Q: What does DFT-HSE06 give for rhombohedral GaMgSbTe [#160]?
A: The calculated least direct gap is 1.09 eV.

Task: estimate the DFT-HSE06 result for KOH [Cmc21].
Answer: calculated band gap 5.73 eV